crystal  case  theory  remark  energy of segregation from the middle of the slab (negative if exothermic) [eV per Si]
unsupported (001) nanosheet comprising 6 cationic layers of antipolar Pbca-Hf0.5Zr0.5O2  indexed on a 10.0 × 5.2 × 5.1 Å cell, Hf and Zr in alternate planes, bare, doped with 1 Si for Hf per 53 Å² cell, dopants in the second cation layer  PBEsol on r2SCAN+rVV10 geometries  the same calculation in r2SCAN+rVV10 missed its lab check  -1.248